DFT results

strontium palladium arsenide SrPd<sub>2</sub>As<sub>2</sub> (space group I4/mmm, #139), (100)-oriented surface, d<sub>slab</sub> = 6.5 Å by PBEsol → γ<sub>surf</sub> 0.92 J/m²
titanium aluminum silicide Ti<sub>2</sub>AlSi<sub>3</sub> (space group Amm2, #38), (010)-oriented surface, d<sub>slab</sub> = 5.4 Å by PBE → work function Φ 4.37 eV
Ni-Fe compound Ni<sub>3</sub>Fe (space group Pmmn, #59), (100)-oriented surface, d<sub>slab</sub> = 6.1 Å by EAM (force field) → γ<sub>surf</sub> 1.57 J/m²
WSiC<sub>2</sub> (space group P6<sub>3</sub>mc, #186) by PBE → N(E) within ~0.4 eV of E<sub>F</sub> 0.450 states/eV per atom
SnGe<sub>2</sub>SeTe<sub>2</sub> (space group Cm, #8) by PBE → calculated bandgap energy 0.25 eV
YInAlN3 (space group Cm) by PBE → G<sub>H</sub> 52.23 GPa, E<sub>VRH</sub> 139.0 GPa, maximum zone-centre phonon frequency ω<sub>max</sub> of the modelled cell 662.3 cm⁻¹, Poisson's ratio (Hill) 0.331, polycrystalline longitudinal sound velocity 6.331 km s⁻¹, transverse sound velocity v<sub>t</sub> of the polycrystalline aggregate 3.183 km s⁻¹
chromium fluoride CrF<sub>3</sub> (space group R-3c, #167) by PBEsol → magnetic moment 0.75 μB per atom
Bi<sub>2</sub>O<sub>2</sub>S (space group I4/mmm, #139), (100)-oriented surface, d<sub>slab</sub> = 3.8 Å by PBE+D3(BJ) → electron affinity χ 3.24 eV
ordered Sn<sub>0.5</sub>Ge<sub>0.5</sub>Se<sub>0.5</sub>Te<sub>0.5</sub> (space group R3m, #160) by revPBE (remark: doubtful) → harmonic mean of the directional hole effective masses 0.206 m_e
Fe-Ni compound Fe<sub>3</sub>Ni<sub>2</sub> (space group C2/m, #12), (100)-oriented surface, d<sub>slab</sub> = 17.4 Å by PBEsol → work function Φ 4.42 eV
TiSiC<sub>2</sub> (space group R3m, #160), neutral titanium vacancy defect, 28-site supercell, all Δμ = 0 relative to the elemental phases by PBEsol (remark: doubtful: it includes the strain energy of another functional's geometry) → E<sub>form</sub> 7.84 eV
CuZn2InSe4 (space group I-42m), neutral Zn vacancy, 32-atom cell, from the pure elements by r2SCAN+D3(BJ)-ATM+SOC (remark: doubtful: it includes the strain energy of another functional's geometry) → E<sub>form</sub> 2.59 eV
Pt<sub>6</sub>Ge<sub>2</sub>Si (space group P31m, #157), neutral antisite silicon on the platinum sublattice (11-fold site), 27-atom supercell by vdW-DF-cx → N(E) within ~0.4 eV of E<sub>F</sub> 0.232 states/eV per atom
Ag (space group R-3m, #166) by r2SCAN → N(E) within ~0.2 eV of E<sub>F</sub> 0.267 states/eV per atom, average band velocity magnitude at E<sub>F</sub> 14.04 10⁵ m/s
Mo-Al compound MoAl<sub>5</sub> (space group R-3c, #167), neutral aluminum vacancy defect (next to 9 Al and 3 Mo), 48-atom simulation cell, Al-rich chemical potentials by r2SCAN → E<sub>form</sub> 1.36 eV
1T-PtSe2 (space group P-3m1), sheet, 4 layers by PBE → work function Φ 4.76 eV
manganese nickel telluride MnNiTe<sub>2</sub> (space group P-3m1, #164), (10-10)-oriented surface, d<sub>slab</sub> = 10.5 Å by MACE-MPA-0 (machine-learned potential) → γ<sub>surf</sub> 0.23 J/m²
beryllium selenide BeSe (space group P6<sub>3</sub>mc, #186), neutral beryllium vacancy defect, (0001) biaxial strain ε = -3%, 36-atom cell, Se-rich limit by PBEsol → E<sub>form</sub> 1.56 eV
C15 RbBi<sub>2</sub>, rubidium-site potassium, substituted fraction x = 1/8 by PBE (remark: doubtful) → N(E) within ~0.4 eV of E<sub>F</sub> 0.445 states/eV per atom
potassium silver gold phosphide K<sub>4</sub>AgAuP<sub>2</sub> (space group C2/m, #12) by AM05 (remark: doubtful) → harmonic mean of the directional hole effective masses 1.684 m_e
monoclinic WO<sub>3</sub> (space group P2<sub>1</sub>/c, #14), neutral oxygen vacancy defect (site 6 of 6), 32-atom supercell by rev-vdW-DF2 (remark: doubtful) → calculated largest spacing between adjacent energy levels near the Fermi level 0.897 eV; vs experiment: WO3 (P21/c): band gap = 2.8 eV (n-type)
SnGeSe2, sheet by PBEsol → cell parameter a 4.068 Å, cell parameter along the b axis 4.244 Å, ⟨d<sub>NN</sub>⟩ 2.601 Å, vertical distance between the top and bottom atoms 2.676 Å, average distance d<sub>avg</sub> from Sn to the 5 nearest atoms 2.891 Å
Ga3Al2P3As2 (space group Cm) by PBEsol → bulk elastic modulus 80 GPa
Bi<sub>2</sub>Te<sub>2</sub>Se (space group R-3m, #166), free-standing 2D crystal, 3 layers thick by LDA → ionization potential (IP) 5.08 eV
ordered W<sub>0.5</sub>Mo<sub>0.5</sub>Se<sub>2</sub> (space group Pmma, #51), free-standing 2D crystal, 2 layers thick by PBE0@PBE → ionization potential (IP) 5.56 eV
ordered Ge<sub>0.5</sub>Si<sub>0.5</sub>O<sub>2</sub> (space group P2<sub>1</sub>, #4), (001)-oriented surface, d<sub>slab</sub> = 21.1 Å by revPBE+D3(BJ) → electron affinity χ 4.93 eV
ordered In<sub>0.25</sub>Ga<sub>0.5</sub>Al<sub>0.25</sub>P (space group Cm, #8), (010)-oriented surface, d<sub>slab</sub> = 7.9 Å by PBE0@PBE → electron affinity χ 3.50 eV
MgZnO2 (space group R3m), under +3% of biaxial strain in the (0001) plane ({111} on the underlying cubic axes) by r2SCAN → calculated largest spacing between adjacent energy levels near the Fermi level 2.043 eV, calculated occupied-unoccupied gap 2.043 eV; vs experiment: Mg0.5Zn0.5O (alloy): band gap = 4.5 eV (film, metastable solid solution)
L12 TiPd<sub>3</sub>, (111)-oriented surface, d<sub>slab</sub> = 4.5 Å by PBEsol → calculated bandgap energy 0.00 eV
MgHg3Zn2O6 (space group P3m1), Al substituting for Zn (site 2 of 2), 1 in 6 by rVV10 → cell parameter a 3.380 Å, c-axis length 18.01 Å, mean dopant–neighbour distance over the 4 closest atoms 1.829 Å, volumetric strain based on volume per atom -0.987 %
Na-Bi compound NaBi, slab cut parallel to the (110) plane, thickness ≈ 12 Å, indexed as {100} in the underlying cubic cell by PBE+rVV10L → work function Φ 3.58 eV
CuAl2-type Zr<sub>2</sub>Ni, (101)-oriented surface, d<sub>slab</sub> = 8.2 Å by PET-OMAD-S (machine-learned potential) → γ<sub>surf</sub> 1.81 J/m²